First-principles data

formula & functional & result \\
\hline
Bi(0001) on YB2(10−11) (aluminium diboride structure) & r2SCAN+rVV10 & spacing 2.26 Å \\
P6222 NbSi2(0001) on P-421m BaTe3(101) & r2SCAN+rVV10 & shortest distance across 2.65 Å; interface dipole -0.52 eV \\